Calculated properties

Within rev-vdW-DF2, the formation of 2 N* from surface-bound N2 on the (110) facet of Mo with NH already adsorbed at an areal density of 12.5 nm⁻² (in-plane cell area 1.12 nm²) (remark: not checked against measurements) is found to have a reaction energy (each species adsorbed separately) of -1.85 eV.

the reaction EtCpH* → (EtCp)* + H* on Si-terminated CoSi2(111) (EtCpH: 1-ethylcyclopentadiene) was studied in r²SCAN+rVV10//rev-vdW-DF2 (remark: not checked against measurements), where its reaction energy (each species adsorbed separately) equals -0.10 eV.

Within optB88-vdW//r²SCAN+rVV10, the reaction O-[C4H12NSi]* + HfCp(OMe)3 → O-Hf(C5H5)(OMe)2* + [C4H12NSi]OMe (HfCp(OMe)3 = (cyclopentadienyl)trimethoxohafnium) at a full inhibitor layer of bis(dimethylamino)dimethylsilane (bound by SiMe2(NMe2)2 + H* → SiC4H12N* + C2H7N; 2.1 per nm²) on non-crystalline SiO2 with 4.1 surface OH groups per square nanometer (A = 1.45 nm² per cell) (remark: not checked against measurements; one patch of a glass that a learned potential made; the slab has a lower form) is found to have a reaction energy (from the separated reactants to the adsorbed products) of -0.15 eV.

Within optB88-vdW//rev-vdW-DF2, Co(PF2)(PF3)(a) → Co(PF3)(a) + PF2(a), CoAl(110), Al/Co termination (remark: this method puts whole depositions too far uphill) is found to have a reaction energy (each species adsorbed separately) of 0.06 eV.

Within optB88-vdW//rev-vdW-DF2, the reaction CH3NH* → CH3* + NH* on Si/Ti-terminated C54-TiSi2(131) (axes a < b < c) (remark: not checked against measurements) is found to have a reaction energy (each species adsorbed separately) of -0.91 eV.

Within rev-vdW-DF2//r²SCAN+rVV10, the reaction [C6H17N2Si]* + Ru(PhEt)(Et-chd) → [C6H17N2Si]Ru(PhEt)* + Et-chd (Ru(PhEt)(Et-chd) = (1-ethyl-1,4-cyclohexadiene)(ethylbenzene)ruthenium) at a full inhibitor layer of bis(dimethylamino)dimethylsilane (bound by SiMe2(NMe2)2 → SiC6H17N2* + ½ H2; 1.9 per nm²) on bare Ru(0001) (1.57 nm² cell) (remark: not checked against measurements) is found to have a reaction energy (from the separated reactants to the adsorbed products) of 1.20 eV.

Within ωB97M-V//r²SCAN+rVV10, the etch step (*Si)3SiF + HF(g) + H2O(g) → (*Si)2SiF2 + *SiH + H2O(g) (HF breaking the Si-Si back bond, with H2O as the proton's relay) on Si(111), with one H on each top Si atom (1.15 nm² cell) (remark: not checked against measurements; other bonds change too) is found to have a reaction energy (from the separated reactants to the separated products) of -0.65 eV, a reaction energy (from the separated reactants to the adsorbed products, before desorption) of -0.85 eV and a desorption energy of the gaseous product of 0.20 eV.

Within rev-vdW-DF2, RhH(CO)2* → Rh(CO)2* + H* on Rh(111) (remark: this method puts whole depositions too far uphill) is found to have a reaction energy (each species adsorbed separately) of -0.13 eV.